r²SCAN+rVV10 gives Sr3CaIr in C2/c an average volume per atom of 41.4 Å³ per atom.
r²SCAN predicts that RbBi3O4Cl2 in Amm2 has an effective mass of holes in the b direction of 1.8 m_0, a hole eff. mass (c direction) of 6.3 m_0 and a m_h* (∥ a) of 7.5 m_0.
r²SCAN predicts that Y₄La₃ in I4/mmm has a ρλ along the worst axis of 217 ×10⁻¹⁶ Ω m².
r²SCAN shifted to the HSE06 gap gives InZnYS₃ in Cmcm a calculated onset–gap separation (E_onset − E_gap) of 0.32 eV, an absorption threshold for vertical transitions at α = 10 μm⁻¹ of 3.66 eV, a direct contribution to the absorption coefficient at 589 nm of 0.00 per μm and an ideal solar conversion efficiency of a 0.5 micron thick PV cell without phonon-assisted absorption of 5.2 %.
r²SCAN predicts that Mn4As6S3 in R3m has a maximum local spin magnetic moment μ_spin within a sphere of 3.04 μ_B.
r²SCAN predicts that Gd₂H₄Se in R3̄m has a calculated min. direct gap of 1.92 eV.
HSE06 gives TaK₂SbO₆ in Fm3̄m a calculated band gap of 4.44 eV.
r²SCAN+rVV10 gives Ta₂FeSe₆ in C2/m an average volume per atom of 22.0 Å³ per atom.
r²SCAN gives Cu₂Mg₂Ca₃As₄ in P3̄m1 an electron effective mass of 0.50 m_0.
r²SCAN+rVV10 gives C12H12Cu2O4S4 in P21/c an incompressibility of 19 GPa.
r²SCAN predicts that Bi₂InTi₈ in C2/m has a n(Ti 3d) per atom summed over filled states of 3.0, a Ti 3d-band center vs. E_F (occupied states) of -1.25 eV, a n(In 5s) per atom summed over filled states of 1.2, an In 5s-band center vs. E_F (occupied states) of -6.24 eV, a n(In 5p) per atom summed over filled states of 2.7 and an In 5p-band center vs. E_F (occupied states) of -2.44 eV.
r²SCAN gives Mn4GaSiC2 in P-6m2 a Mn-3d N(E_F) per eV per Mn atom of 0.70, a Ga-4s N(E_F) per eV per Ga atom of 0.020, a Ga-4p N(E_F) per eV per Ga atom of 0.12, a Si-3p N(E_F) per eV per Si atom of 0.20 and a C-2p N(E_F) per eV per C atom of 0.12.